Simulation summary

[GW (G0W0 from PBE)] TiO2 (Fd-3m), under an applied pressure of 4.5 GPa: calculated energy band gap = 5.75 eV [measured: TiO2 (phase not stated) at ambient pressure: band gap 3.2 eV]
[WC] WMo7N8 (P3m1) (remark: doubtful: it includes the strain energy of another functional's geometry): ΔH_f = -0.58 eV per atom
[DFT (PBE)] ordered Hf0.5Zr0.5 (P-6m2): min. optical phonon freq. at Γ (imag. as negative) = 84.15 cm-1
[DFT (PBE)] GaAl2N3 (P63mc): CBM effective mass = 0.25 m_e
[DFT (PBEsol)] Ru3Co (P-6m2), +1% biaxial strain in the (0001) plane: volume = 12.9 Å³ per atom
[DFT (PBE)] PtRhCo2 (P2/m): total magnetic moment per atom = 1.19 Bohr magnetons per atom
[DFT (PBEsol)] Ta2MoReS8 (Cm), +2.4% (100) biaxial strain, out-of-plane dimension fixed (remark: doubtful): density of states within about 0.4 eV of the Fermi energy = 0.234 states/eV per atom
[DFT (PBEsol)] Ag2PdSn (Pm), -1% equibiaxial strain in (001): calculated energy band gap = 0.00 eV
[PET-MAD-S 1.6 (machine-learned potential)] ordered GaAs0.2Sb0.8 (I-4): volume = 27.6 Å³ per atom
[PET-OMat-S (machine-learned potential)] HfW5N6 (P-6m2): volume = 10.5 Å³ per atom
[PET-MAD-S 1.6 (machine-learned potential)] Zn6S5Se (P3m1): volume = 20.1 Å³ per atom
[DFT (PBE)] CdCoO2 (P-4m2), -0.5% uniaxial strain along [110]: calculated energy band gap = 0.00 eV
[DFT (PBE)] Si2GeO6 (C2), -0.5% uniaxial strain along [010]: volume = 13.5 Å³ per atom
[DFT (PBE)] CrGeTe2 (Pnnm), +1.6% equibiaxial strain in (001): length of lattice vector a = 6.908 Å, b lattice parameter = 7.431 Å, c-axis length = 4.039 Å, density ρ = 6.085 g/cm³, mean distance to the closest neighbouring atom = 2.876 Å, shortest Ge–neighbor distance in the first coordination shell = 2.960 Å
[PET-OMat-S (machine-learned potential)] Pd3Cu3Sn2 (R3m): volume = 15.5 Å³ per atom
[DFT (PBE)] PbFe2SnO6 (P4/mmm): total magnetic moment per atom = 0.69 Bohr magnetons per atom